Simulation summary

crystal  symmetry  system  method  remark  result
rock-salt SrO  -  Ta_Sr, substitution level 1/16  vdW-DF2  doubtful: the cell isn't fully relaxed  net magnetic moment of the simulation cell (spin only) 2.618 μ_B; largest local magnetic moment (spin contribution) 1.143 μ_B
Nb₄Hf₂C₃  C2/m, #12  -  mBEEF  -  formation enthalpy -0.60 eV atom⁻¹
SnNi₆Te₂(1 0 0)  I4mm, #107  film thickness 7.5 Å  MACE-MPA-0 (machine-learned potential)  -  E_surf 1.13 J/m^2
NaGe₆  Cmcm, #63  -  HSE03  -  electronic DOS in a window of about ±0.4 eV centered on the Fermi energy 0.280 states/eV per atom
FeCrAs  P6̄2m, #189  W_Cr, substitution level 1/9  HSE06 hybrid DFT  not the ground state  electronic DOS in a window of about ±0.4 eV centered on the Fermi energy 0.255 states/eV per atom; electron spin polarization in an energy window around E_F -6.36 %; net magnetic moment of the simulation cell (spin only) 43.74 μ_B; largest local magnetic moment (spin contribution) 3.191 μ_B
V3C  Pmmn  (100) surface, 4.1 Å film  HSE06 hybrid DFT  -  electronic DOS in a window of about ±0.2 eV centered on the Fermi energy 0.777 states/eV per atom
Ga₂RhSc₃(1 1 0)  P4/mmm, #123  film thickness 7.0 Å  r2SCAN meta-GGA  -  E_surf 1.42 J/m^2
Cr₂Y₂CSi₂  C2/m, #12  -  HSE06 hybrid DFT  -  electronic DOS in a window of about ±0.2 eV centered on the Fermi energy 0.224 states/eV per atom